Calculated properties

Compound; Space group; Case; Method; Remark; Result
AlB2-type B2Mn (11-23) surface; P6/mmm; -; r2SCAN; -; surface energy 2.09 J/m2
NdTe2; P4/nmm; -; r²SCAN+rVV10; -; "elongation of the equilibrium shape 1.04; flatness of the equilibrium shape 1; mean surface energy of the equilibrium shape 0.53 J/m²; formation energy of a 5 nm particle -1.357 eV per atom; share of the equilibrium shape on {001} 19 %"
SrLa3Al4O12; P4/mmm; -; r2SCAN; -; "shear modulus 111 GPa; Young's modulus 280 GPa"
Rb4Nb9O16; C2/m; (001) surface; r2SCAN; -; work function 1.74 eV
orthorhombic AgSe2Tm; Pnma; start: r²SCAN, carriers: holes; G0W0@r²SCAN, with spin-orbit coupling where it matters, at 300 K; without spin-orbit coupling; density-of-states mass of the holes by G0W0 1.50 mₑ
tetragonal ordered Mg0.5Zn0.5Te0.25S0.75; P-4m2; Cu replacing Mg; the study of a defect (r²SCAN, against HSE06's band edges, with one trapped carrier's self-interaction removed); -; defect's formation energy in mid-gap, under the growth that favours it 0.43 eV
monoclinic Ag12Mo4O17; P2/m; element: O; r²SCAN+U; -; energy of a vacancy of O in a face -0.12 eV
Pt2Cu; C2/m; (010) surface; r²SCAN+rVV10; -; surface energy 2.35 J/m2